Calculated properties

BaPtZnIn (R3m) by PET-OMAD-S (machine-learned potential) → bulk modulus K 51 GPa
Al₃In₂AuSc₃ (P-62m, hexagonal) by DFT-PBEsol → bulk modulus K 92 GPa
Pt₃SiGe (Cmcm, orthorhombic) by DFT-PBEsol → bulk modulus K 206 GPa
CuGePTe (R3m) by SevenNet-0 (machine-learned potential) → bulk modulus K 59 GPa
LiSc2In (Cmcm) by DFT-HSE06 → bulk modulus K 58 GPa
InCuMg₂S₄ (I-42m, tetragonal) by DFT-PBEsol → bulk modulus K 66 GPa
ordered Sr₀.₂₅Ba₀.₇₅S (P4/mmm, tetragonal) by PET-OMAD-S (machine-learned potential) → bulk modulus K 44 GPa
Pd₂CaAs₂ (I4/mmm, tetragonal) by DFT-PBEsol → bulk modulus K 101 GPa
InAuMg (F-43m, cubic) by HISS → bulk modulus K 71 GPa
PdCoSc₂ (P4/mmm, tetragonal) by DFT-HSE06 → bulk modulus K 102 GPa
ordered Sn₀.₂Si₀.₂Ge₀.₆ (C2/m, monoclinic) by PET-OMAD-S (machine-learned potential) → bulk modulus K 61 GPa
Ba4As9P3 (P1) by DFT-PBEsol → bulk modulus K 38 GPa